Crystal  Space group  System  Theory  Remark  Result
AlRu  Pm-3m  under uniaxial compression along [100], all other stress components relaxed  r²SCAN  past the first instability in r2SCAN  d(Ru–Ru) of the most stretched bond at a compressive strain of 18% 3.202 angstrom; d(Ru–Ru) of the most stretched bond at a compressive strain of 19% 3.235 angstrom
pseudomorphic Ir/Cu(110)  -  -  r2SCAN+rVV10  -  biaxial misfit strain relative to the film's own fcc (110) plane (tensile positive) -7.1 %
InN  -  tin dopant on an indium site, defects of charge +1 at 1×10²⁰ cm⁻³, no scattering by free electrons or holes, mean over crystal directions  HSE06 (partly with r2SCAN force constants) + T-matrix and Boltzmann transport  the same calculation in r2SCAN missed its lab check on dopants that give free carriers; the defect's scattering is probably a little low  κL (300 K, boundary MFP 20 nm) 12.3 W/mK; κL (300 K, boundary MFP 100 nm) 32.9 W/mK; κL (300 K, boundary MFP 1000 nm) 71.1 W/mK
bare tungsten(110)  -  MoOF4 adsorbed on a full inhibitor layer of bis(dimethylamino)dimethylsilane (bound by SiMe2(NMe2)2 → SiC4H12N* + C2H6N*; 1.3 per nm²), lateral cell area: 1.48 nm²  r2SCAN+rVV10  -  shortest distance from the molecule's O to the surface's W 2.16 angstrom; h(Mo) of the precursor above the uppermost heavy atom of the unperturbed layer 0.4 angstrom; net charge of the adsorbed molecule by Bader charge analysis -1.02 e
SnO2 (P42/mnm) with Cl on 2.08% of the O sites (1.1×10²¹ cm⁻³)  -  periodic array of neutral dopants, at the undoped r2SCAN lattice, a competing form, site symmetry m  r²SCAN  not checked against measurements  energy relative to the preferred form with site symmetry mm2 0.00 eV; average Cl nearest-neighbor distance 2.384 angstrom; minimum nearest-neighbor bond length d_min of Cl 2.343 angstrom; max. Cl NN distance 2.405 angstrom; Cl offset from the regular lattice position 0.26 angstrom
rhombohedral perovskite AlLaO3  -  copper interstitial migration, path: the lowest for long-range travel, charge +1  HSE  rough, as the host's stress is far from linear; a rival form or path lies close; an unconfirmed saddle; not checked against measurements  volume of migration, defined as +∂Em/∂p 4.0 Å³; strain derivative of the migration barrier for biaxial strain in the (001) plane (tensile positive) -20 meV/%; minimum strain derivative of the migration barrier over orientations, uniaxial stress along [100] (tensile strain positive) -24 meV/%; upper limit over orientations of the slope of hopping barrier versus tensile strain, uniaxial loading along [100] 26 meV/%
cubic BAs  F-43m  gallium dopant on a boron site, neutral charge state  HSE  -  Ga–As distance to the 4 nearest As neighbors 2.29 angstrom; Ga–As bond-stretching force constant (4 nearest As neighbours) 12.4 eV/Å²
amorphous mixed oxide of indium, gallium and zinc in the atomic proportions 3:1:1  -  O atom (bonded to 3 In and 1 Ga at 1.87 to 2.35 Å), quenched, defect-free, sample ID 4  r²SCAN  such values missed their lab check; a learned potential made the glass  ¹⁷O QCC (C_Q) -2.99 MHz; asymmetry parameter η of the electric field gradient tensor 0.64
vacuum-separated ZrO2 (110) slab containing 4 cation planes and constructed from the tetragonal structure (space group P42/nmc)  -  2 adsorbed H2O per face per 26 Å² surface unit cell, indices based on a 3.6 × 3.6 × 5.2 Å unit cell  r2SCAN+rVV10  not checked against measurements  average bond length of surface OH bridging 2 metal atoms 2.23 angstrom; mean Bader charge qB of surface OH species shared by 2 metal centres -0.69 e
amorphous In-Ga-Zn oxide (In:Ga:Zn = 1:1:4)  -  Zn atom (neighbours O at 1.90, 1.92, 1.94 and 2.12 Å; nearest metal Zn at 2.66 Å; 3.96 Å from the defect) at interstitial H (charge 0; as H on metal; nearest metals Zn at 1.7 Å, Zn at 2.0 Å, Zn at 3.0 Å, Zn at 3.2 Å and In at 3.3 Å)  r²SCAN  a learned potential made the glass; the structure isn't a minimum in HSE06; this form is never the stable one in HSE06  spin-up minus spin-down s-electron count in the atomic PAW sphere -0.002 electrons; α minus β p-electron population in the atom's PAW sphere -0.001 electrons; d contribution to the atomic spin moment inside the PAW sphere 0.008 electrons
polar Pca2₁ phase of Hf0.5Zr0.5O2 with 3.12 cat.% Ge  -  stress-free, one Zr16Hf15GeO64 SQS, monodomain, 1 = long axis, 3 = polarization direction with fluorite as the nonpolar reference  r2SCAN+rVV10  not checked against measurements  piezoelectric tensor element e33 -1.59 C m⁻²; piezoelectric tensor element e31 -1.88 C m⁻²; piezoelectric tensor element e32 -1.71 C m⁻²; piezoelectric tensor element e15 -0.30 C m⁻²; piezoelectric tensor element e24 0.74 C m⁻²
gas-phase reaction AlI3 + H2S → AlI2(SH) + HI  -  -  r2SCAN-D4//PBE0-D3(BJ)  not checked against measurements; the saddle lies below the separated products; the barrier from the reactants' complex may be much higher  HTS − ΣH(separated reactants) at 298 K, one step 8.8 kJ/mol